formula; system; functional; remark; result
gas-phase reaction Si(GeH3)(OMe)3 → Si(OMe)3 + GeH3; -; a collision-limit estimate on r²SCAN-D4//PBE0-D3(BJ); not checked against measurements; "log₁₀ of the upper-bound high-pressure-limit rate coefficient in s⁻¹ at 200 °C -14.8; log₁₀ of the upper-bound high-pressure-limit rate coefficient in s⁻¹ at 300 °C -9.0; log₁₀ of the upper-bound high-pressure-limit rate coefficient in s⁻¹ at 400 °C -5.0"
amorphous SiO2 with 4.1 OH per nm²; "reaction Ru(acac)2(CO)2 → Ru(acac)2(CO)* + CO (Ru(acac)2(CO)2 = bis(acetylacetonato)dicarbonylruthenium) at a full inhibitor layer of (dimethylamino)trimethylsilane (bound by SiMe3(NMe2) + H* → SiC3H9* + C2H7N; 2.8 per nm²), less one molecule per cell,, 1.45 nm² cell, gas at 10 Pa"; transition-state theory on rev-vdW-DF2//r²SCAN+rVV10; "not checked against measurements; an unconfirmed saddle; crowded by its periodic images; one patch of a glass that a learned potential made; the slab has a lower form; with estimated vibrations"; "log10 of the site-normalized net reaction rate in s⁻¹ at 150 °C, with competing channels neglected -22.5; log10 of the site-normalized net reaction rate in s⁻¹ at 250 °C, with competing channels neglected -18.9; log10 of the site-normalized net reaction rate in s⁻¹ at 350 °C, with competing channels neglected -16.5"
gaseous Cr(CO)2; name: dicarbonylchromium; binary-encounter-Bethe (BEB) theory on Hartree-Fock orbitals with an ωB97M-V threshold; "not checked against measurements; Hartree-Fock's electronic state may differ from DFT's; spin-contaminated"; "⟨σ_ion v⟩ for Maxwellian electrons at kT_e = 2 eV 1.1e-15 m³/s; ⟨σ_ion v⟩ for Maxwellian electrons at kT_e = 3 eV 4.3e-15 m³/s; ⟨σ_ion v⟩ for Maxwellian electrons at kT_e = 5 eV 1.7e-14 m³/s; ⟨σ_ion v⟩ for Maxwellian electrons at kT_e = 10 eV 6.8e-14 m³/s"
vacancy-compensated Ca-doped ZrO2 (monoclinic, P21/c) with 3.12% Ca on cation sites and 1.56% vacancies on O sites; epitaxial constraint: polar phase (001), biaxial strain -3%, orientation of lowest energy for this phase, 1 SQS, Zr31CaO63; r²SCAN+rVV10; -; "mean Born dynamical charge of Ca 2.60 e; mean Born dynamical charge of Zr 5.29 e; mean Born dynamical charge of O -2.64 e"
Σ7 (321)[-111] symmetric tilt grain boundary in bcc V; -; PBEsol + Landauer transport; the same calculation in r2SCAN missed its lab check; "ASR (area-specific resistance) 0.563 fΩ m²; mean electron reflection probability 54.9 %; G/A (Landauer) 0.9748 ×10¹⁵ S/m²"
the gas-phase reaction MoCl5 + SiF(OSiH3)3 → MoCl4F + SiCl(OSiH3)3; "second reactant: a molecular model of a fluoride; surface modeled: silica"; r²SCAN-D4//ωB97X-D3(BJ); not checked against measurements; activation enthalpy ΔH‡ at 298 K for the doublet pathway from isolated reactants 76.4 kJ mol⁻¹
amorphous HfO2 with 6.7 OH per nm²; "reaction SiMe3(OMe) → SiMe3* + OMe* (with further changes of bonds; SiMe3(OMe) = methoxytrimethylsilane), 1.19 nm² cell, gas at 10 Pa"; transition-state theory on rev-vdW-DF2//r²SCAN+rVV10; "this method missed its lab check on sticking probabilities; a lower path may exist; one patch of a glass that a learned potential made; other bonds change too; the product can fall back, so it assumes a further step that takes 1 s; with estimated vibrations"; "log10 of the site-normalized net reaction rate in s⁻¹ at 150 °C, with competing channels neglected -7.7; log10 of the site-normalized net reaction rate in s⁻¹ at 250 °C, with competing channels neglected -6.9; log10 of the site-normalized net reaction rate in s⁻¹ at 350 °C, with competing channels neglected -6.8; log10 of the site-normalized net reaction rate in s⁻¹ at 450 °C, with competing channels neglected -7.9"
EtSH adsorbed on diamond(100)-(2×1), with one H on each dimer atom; undissociated, 0.99 molecules/nm²; RPBE-D3//r²SCAN+rVV10; not checked against measurements; adsorption energy (negative if bound) -0.32 eV
interstitial O in non-crystalline In-Zn oxide of metal ratio In:Zn = 5:1; at a site where it rests at charge 0 as a peroxide ion, with O bonded to In at 2.13 Å, In at 2.21 Å, and O bonded to In at 2.14 Å, In at 2.33 Å, In at 2.63 Å, Fermi level at the conduction band minimum, against ½O2; HISS; "a learned potential made the glass; not checked against measurements, and a related check on crystals missed; one site in one model"; "E_form, charge state 0 1.02 eV; E_form, charge state -2 -0.80 eV"
gas-phase ligand exchange Ru(CH3)Cp(CO)2 + AlH3 → RuHCp(CO)2 + AlH2(CH3); -; transition-state theory with Eckart tunneling on ωB97M-V//ωB97X-D3(BJ); not checked against measurements; "log₁₀ of the rate coefficient in cm³ molecule⁻¹ s⁻¹ at 100 °C in the high-pressure limit -25.3; log₁₀ of the rate coefficient in cm³ molecule⁻¹ s⁻¹ at 200 °C in the high-pressure limit -22.8; log₁₀ of the rate coefficient in cm³ molecule⁻¹ s⁻¹ at 300 °C in the high-pressure limit -21.2; log₁₀ of the rate coefficient in cm³ molecule⁻¹ s⁻¹ at 400 °C in the high-pressure limit -20.0"
In-Zn-O in the amorphous phase (In:Zn at. ratio 1:2); "In atom (neighbours O at 2.07, 2.08, 2.14, 2.15 and 2.17 Å; nearest metal Zn at 2.94 Å; 4.42 Å from the defect) at an O vacancy (charge +1; the missing O was bonded to 1 In and 3 Zn; nearest metals Zn at 1.9 Å, Zn at 2.5 Å, In at 2.5 Å, Zn at 2.7 Å and Zn at 3.0 Å)"; LAK on r²SCAN geometries; "not checked against measurements; a learned potential made the glass; the isotropic part lacks core polarization; this form is never the stable one in HSE06"; "¹¹⁵In isotropic hyperfine coupling constant -16.8 MHz; smallest-magnitude eigenvalue of the In-115 hyperfine matrix -14.9 MHz; ¹¹⁵In HFCC (intermediate-magnitude principal component) -17.4 MHz; largest-magnitude principal value of the ¹¹⁵In hyperfine tensor -17.9 MHz"
splitting of adsorbed H2 into 2 hydrogen adatoms on the (111) surface of iridium precovered with 1.2 ethylcyclopentadienyl ligands per square nanometer; slab area 1.61 × 10⁻¹⁴ cm² per cell; harmonic transition-state theory on rev-vdW-DF2; "this method missed its lab check on clean surfaces' barriers; the saddle is mainly another motion than the bond's breaking"; "log10 of the rate constant of the forward reaction in s⁻¹ at 200 °C 10.9; log10 of the rate constant of the forward reaction in s⁻¹ at 300 °C 11.1; log10 of the rate constant of the forward reaction in s⁻¹ at 400 °C 11.3; log10 of the reverse rate constant in s⁻¹ at 300 °C, per site at unit coverages 7.7; base-10 logarithm of the reaction probability per incident gas molecule at 300 °C, if not blocked by the layer -0.9"